Calculated properties

r2SCAN+SOC predicts that RhCoNb2 (space group P4/mmm) has an orbital moment of Rh for c-axis magnetisation of 0.012 μB and a μ_orb of Rh (spins ∥ a) of 0.029 μB.
r2SCAN with HSE06 band edges predicts that Cr on Zn's site in Cd2ZnO3 (space group Imm2) (remark: further charges may be stable; Its formation energy is below zero at every Fermi level, so either the crystal takes up this defect in bulk, or a competing phase that would limit it isn't listed) has an ε(3+/2+) − Ev of 0.36 eV.
r2SCAN+U predicts that V3Ba2O9 (space group P2_1) has an rms atomic displacement of barium per Cartesian direction at 298 K of 0.106 Å, an rms atomic displacement of vanadium per Cartesian direction at 298 K of 0.082 Å and an rms atomic displacement of oxygen per Cartesian direction at 298 K of 0.117 Å.
r2SCAN+SOC predicts that Pd14FeCr (space group P4/mmm) has an orbital moment of Cr for c-axis magnetisation of 0.027 μB, an orbital moment of Fe for c-axis magnetisation of 0.054 μB, a μ_orb of Cr (spins ∥ a) of 0.032 μB and a μ_orb of Fe (spins ∥ a) of 0.067 μB.
r2SCAN+rVV10 with HSE06 band edges predicts that a substitutional chlorine impurity at the fluorine site in Ge3F8 (space group P2_1/c) (site 4e at 0.02 0.56 0.36, in the growth that favours it most) has a formation energy (charge +1, Fermi level at VBM) of -0.42 eV.
r2SCAN predicts that IrY5S4 (space group I4/mmm) has an electric field gradient (EFG) Vzz at iridium nuclei of 13.5 ×10²¹ V/m², a quadrupole asymmetry parameter for iridium of 0.00, an absolute value of the nuclear quadrupole coupling constant of iridium of 267 MHz and a highest nuclear quadrupole resonance frequency of iridium of 133 MHz.
r2SCAN gives MnNi4Ir (space group Cmmm) a quadrupole asymmetry parameter for manganese of 0.12, an electric field gradient (EFG) Vzz at iridium nuclei of -7.39 ×10²¹ V/m² and a quadrupole asymmetry parameter for iridium of 0.48.
r2SCAN predicts that germanium dioxide (space group I-4m2) (at 600 K) has a median heat-carrier speed in the least thermally conductive direction of 1.8 km s⁻¹.
r2SCAN+SOC gives CoVTi (space group Cmcm) an orbital moment μL of Ti for b-axis magnetisation of -0.013 μB and a μ_orb of Ti (spins ∥ a) of -0.010 μB.
r2SCAN predicts that Al3PtHf2 (space group P6_3/mmc) has an electric field gradient (EFG) Vzz at hafnium nuclei of -5.22 ×10²¹ V/m², a quadrupole asymmetry parameter for hafnium of 0.00, an absolute value of the nuclear quadrupole coupling constant of hafnium of 425 MHz, a highest nuclear quadrupole resonance frequency of hafnium of 91.1 MHz, an electric field gradient (EFG) Vzz at platinum nuclei of 8.92 ×10²¹ V/m² and a quadrupole asymmetry parameter for platinum of 0.09.
r2SCAN+rVV10 predicts that YB6(110) on top of Sr2In2O5(100) has an interface dipole potential of 2.72 eV.
HSE06 gives interstitial Ag in amorphous La2Si2O7 (mean over sites) (remark: this method failed its lab check; a learned potential made the glass) an ε(0/-) − Ev of 3.99 eV, an Ec − ε(0/-) of 1.84 eV, an ε(+/-) − Ev of 4.22 eV and an Ec − ε(+/-) of 1.61 eV.
r2SCAN predicts that the 197Au Mössbauer spectrum of AuFeSr2O6 (space group C2/m) has a quadrupole splitting ΔEQ of Au of -0.16 mm/s, an electric field gradient (EFG) Vzz at gold nuclei of -1.40 ×10²¹ V/m² and a quadrupole asymmetry parameter for gold of 0.57.
r2SCAN predicts that Mn3Cs2S4 (space group Ibam) has a Néel temperature of 184 K and a magnetic transition temperature (MFA) of 1030 K.
HSE06 predicts that O on Sb's site in half-Heusler ScNiSb (space group F-43m) has an ε(0/-) − Ev of 0.19 eV and an Ec − ε(0/-) of 0.20 eV.
r2SCAN predicts that AlPtRuSc (space group Pmmm) has an electric field gradient (EFG) Vzz at platinum nuclei of 24.1 ×10²¹ V/m² and a quadrupole asymmetry parameter for platinum of 0.23.
r2SCAN shifted to the HSE06 gap gives Cu2KRb3F9 (space group P-3m1) a 589 nm absorption coefficient due to k-conserving transitions of 5.3 per μm.
r2SCAN gives La2Au4Zn5 (space group Fmmm) an absolute value of the nuclear quadrupole coupling constant of gold of 215 MHz and a highest nuclear quadrupole resonance frequency of gold of 110 MHz.
r2SCAN with HSE06 band edges predicts that a substitutional oxygen impurity at the nitrogen site in VMg2N3 (space group Cmc2_1) (site 8b at 0.15 0.18 0.58, in the growth that favours it most) (remark: further charges may be stable) has an energy of defect formation with the Fermi level at the gap centre of 0.28 eV.
r2SCAN predicts that La3Au2Zn9 (space group Immm) has an electric field gradient (EFG) Vzz at gold nuclei of 17.6 ×10²¹ V/m², a quadrupole asymmetry parameter for gold of 0.79, an absolute value of the nuclear quadrupole coupling constant of gold of 232 MHz and a highest nuclear quadrupole resonance frequency of gold of 128 MHz.
r2SCAN gives BaTaNiS3 (space group P21/m) a ΔE_hull of 104 meV per atom, a cohesive energy of 5.29 eV/atom, a mass density of 6.70 g/cc and a formation energy E_f calculated with spin–orbit coupling (SOC) of -1.366 eV/atom.
r2SCAN+rVV10 with HSE06 band edges predicts that Pn-3m Cu2O(110) on R3m GeTe(11-20) (remark: this method missed its lab check) has a valence band offset ΔEv (positive if lower in GeTe) of -0.64 eV.
r2SCAN+rVV10 and r2SCAN predicts that AgInTeSe (space group I212121) has a h⁺ polaron eff. mass of 0.42 m_0.
r2SCAN gives the 197Au Mössbauer spectrum of Ca8Ag2Au (space group C2/m) a quadrupole splitting ΔEQ of Au of -0.90 mm/s, an electric field gradient (EFG) Vzz at gold nuclei of -7.79 ×10²¹ V/m² and a quadrupole asymmetry parameter for gold of 0.74.